Simulation summary

| Crystal | Symmetry | Case | Method | Remark | Top optical phonon [cm⁻¹] | observed |
|---|---|---|---|---|---|---|
| Ru2CuAl | P2/m, No. 10 | - | MACE-MPA-0 (machine-learned potential) | without LO-TO splitting | 300 | - |
| PbWF6 | I4/m | - | PBEsol | without LO-TO splitting | 579 | - |
| TiCo2Sn | P4/mmm, No. 123 | - | PBEsol | without LO-TO splitting | 272 | - |
| NaLi2CrO4 | I-42m, No. 121 | - | MACE-MPA-0 (machine-learned potential) | without LO-TO splitting | 718 | - |
| Ag2Pb3 | P63/mmc | - | PET-OMAD-S (machine-learned potential) | without LO-TO splitting | 144 | - |
| LuSbO4 | P2/c | - | SevenNet-l3i5 (machine-learned potential) | without LO-TO splitting | 721 | - |
| SrCa3O12 | C2, No. 5 | - | SevenNet-l3i5 (machine-learned potential) | without LO-TO splitting | 876 | - |
| TiMoCo10 | R-3, No. 148 | - | SevenNet-l3i5 (machine-learned potential) | without LO-TO splitting | 294 | - |
| Mn2SbN | P-6m2 | - | SevenNet-0 (machine-learned potential) | not the ground state; without LO-TO splitting | 280 | - |
| In3AlSb2As2 | P3m1, No. 156 | - | PET-MAD-S 1.6 (machine-learned potential) | without LO-TO splitting | 348 | - |
| Ca2SeF2 | P-3m1 | - | r2SCAN | without LO-TO splitting | 318 | - |
| Ni2AgAl3 | P3m1 | - | MACE-MPA-0 (machine-learned potential) | without LO-TO splitting | 307 | - |
| Al2PAs | P3m1 | - | r2SCAN | without LO-TO splitting | 446 | - |
| MnCo3Pd | Imm2 | - | MACE-MPA-0 (machine-learned potential) | without LO-TO splitting | 191 | - |
| Cr4Mg | I4/m, No. 87 | - | PBEsol | without LO-TO splitting | 388 | - |
| Ag4MoTe4 | I-42m, No. 121 | - | PET-OMat-S (machine-learned potential) | without LO-TO splitting | 192 | - |
| InAl3Te4 | P63mc, No. 186 | - | MACE-MPA-0+D3(BJ) (machine-learned potential) | without LO-TO splitting | 374 | - |
| In4Al3P4Bi3 | R3m, No. 160 | - | MACE-MPA-0 (machine-learned potential) | without LO-TO splitting | 422 | - |
| Li3BiSe4 | I-42m | - | PET-OMat-S (machine-learned potential) | without LO-TO splitting | 338 | - |
| Ta2V3W | R-3m, No. 166 | - | HSE06 | without LO-TO splitting | 390 | - |
| Ba4Mg3Li | P4/mmm, No. 123 | - | PET-OMAD-S (machine-learned potential) | without LO-TO splitting | 205 | - |
| gray arsenic | - | +1.2% (0001) biaxial strain | r2SCAN+D3(BJ) | without LO-TO splitting | 251 | unstrained As (R-3m): highest zone-centre phonon 257 cm⁻¹ (A1g mode, crystalline As, Raman spectroscopy) |
| MgZnSSe | R3m, No. 160 | -1% (10-10) biaxial strain | PBEsol | without LO-TO splitting | 355 | - |
| BaRhO6Cl | P312 | - | MACE-MPA-0 (machine-learned potential) | without LO-TO splitting | 615 | - |